[LAK on r2SCAN geometries] amorphous InGaZnO4 (cooled at 270 K/ps), In atom (bonded to 6 O; 3.06 Å from the defect) at interstitial H (charge -1; as H on metal; nearest metals Zn at 1.6 Å, In at 1.9 Å, Zn at 2.9 Å, In at 3.1 Å and Ga at 3.2 Å) (remark: such values missed their lab check, which had only other elements; a learned potential made the glass; usually not the lowest form at this charge): ¹¹⁵In quadrupolar coupling constant C_Q = -140 MHz